Calculated properties

C vacancy near the interface of nitrided SiO2 on the polar faces of 4H-SiC, 3.2 Å into the 4H-SiC from interface 2, the C face, (000-1), of 4H-SiC against nitrided SiO2, at a site bonded to 4 Si by TASK (remark: one site in one model; includes a wider rearrangement of the stack; the carrier is trapped on other atoms nearby; involves a charge that breaks a bond of the interface's own; not converged with the cell's size; the same calculation in HSE06 missed its lab check) -> effective U for charge state +1 0.44 eV
near-interface interstitial H atom in the pseudomorphic Al0.5Ga0.5N-on-GaN(0001) stack, site in GaN, distance to interface 1 = 2.7 Å, GaN(0001) of Ga polarity next to Al0.5Ga0.5N, q = +1: bound to 1 N, q = -1: bound to 3 Ga by DFT-HSE06 (remark: one site in one model; its depth differs with its charge; this method missed its lab check) -> effective U for charge state 0 -1.76 eV
substitutional nitrogen impurity (N_O) in amorphous InGaZnO4, mean over 3 sites with 1 In + 2 Ga + 1 Zn around the replaced O by DFT-HSE06 (remark: a learned potential made the glass; not checked against measurements, and a related check on crystals missed; a single hole may be bound too weakly) -> defect correlation energy U_eff -0.50 eV
interstitial oxygen near the interface between amorphous Al2O3 and the underlying amorphous InGa3Zn2O8, interface 1, depth 5.4 Å into a-Al2O3, CN(Al) = 1 and CN(O) = 1 for charge 0, CN(Al) = 3 for charge -2 by HISS (remark: one site in one model; the same calculation in HSE06 missed its lab check) -> effective U for charge state -1 -1.66 eV
N_O defect near the interface between amorphous HfO2 and the amorphous InGaZn4O7 beneath it, 1.9 Å from interface 2 in a-InGaZn4O7, coordinated by 1 Ga, 1 In and 2 Zn by TASK (remark: one site in one model; a nearby site is lower; a lower state of another sort isn't counted; includes a wider rearrangement of the stack; not converged with the cell's size; the same calculation in HSE06 missed its lab check) -> effective U for charge state +4 -0.15 eV, effective U for charge state +3 0.82 eV
an As vacancy near the interface of HfO2 on In-terminated InAs(001), 5.0 Å into the InAs from interface 1, the upper cation-terminated (001) face of InAs against HfO2, at a site bonded to 4 In by DFT-HSE06 (remark: one site in one model; the defect moves or rebonds away from this site; not converged with the cell's size; this method missed its lab check) -> effective U for charge state -2 -0.03 eV
vacant Ga site near the interface of pseudomorphic In0.5Ga0.5As on InP(001), In0.5Ga0.5As side of interface 1, depth 8.1 Å, 4 As first neighbours by TASK (remark: one site in one model; a broken-symmetry spin state; the same calculation in HSE06 missed its lab check) -> effective U for charge state -2 0.36 eV
oxygen vacancy (V_O) close to the interface between amorphous HfO2 and amorphous Al2O3, 5.0 Å deep in the a-Al2O3 layer measured from interface 1, bonded to 3 Al by TASK (remark: one site in one model; includes a wider rearrangement of the stack; a lower state of another sort isn't counted; not converged with the cell's size; an unsure charge correction; a lower structure may be missing; the same calculation in HSE06 missed its lab check) -> effective U for charge state +1 -0.75 eV
near-interface In vacancy at Al2O3 on In-terminated InP(001), 6.5 Å into the InP from interface 1, the upper cation-terminated (001) face of InP against Al2O3, site bonded to 4 P by HISS (remark: one site in one model; the defect moves or rebonds away from this site; not converged with the cell's size; the same calculation in HSE06 missed its lab check) -> effective U for charge state 0 0.03 eV
O_i near the o-Hf0.5Zr0.5O2(100)/a-SiO2 interface, 3.0 Å into the orthorhombic Hf0.5Zr0.5O2 from interface 2, bonded to 1 Hf + 2 Zr at charge +1, bonded to 1 Hf + 2 Zr at charge -2 by DFT-HSE06 (remark: one site in one model; the defect moves or rebonds away from this site; its depth differs with its charge; this method missed its lab check) -> effective U for charge state -1 -1.29 eV
an As vacancy near the interface of pseudomorphic In0.5Ga0.5P on GaAs(001), 2.1 Å into the GaAs from interface 1, at a site bonded to 4 Ga by HISS (remark: one site in one model; the defect moves or rebonds away from this site; includes a wider rearrangement of the stack; not converged with the cell's size; the same calculation in HSE06 missed its lab check) -> effective U for charge state -2 -0.67 eV
O vacancy near the SiO2/Al0.25Ga0.75N interface, polar faces of Al0.25Ga0.75N, 1.8 Å on the SiO2 side of interface 2 (N-face Al0.25Ga0.75N(000-1)/a-SiO2), 1 Ga + 1 Si coordinated site by TASK (remark: one site in one model; the defect moves or rebonds away from this site; not converged with the cell's size; the same calculation in HSE06 missed its lab check) -> effective U for charge state +1 -1.57 eV
an O vacancy near the interface of Al2SiO5 on GaN(0001), 1.1 Å into the amorphous Al2SiO5 from interface 2, the N face, (000-1), of GaN against Al2SiO5, at a site bonded to 2 Al + 1 Si by TASK (remark: one site in one model; a lower structure may be missing; the same calculation in HSE06 missed its lab check) -> effective U for charge state +1 -1.51 eV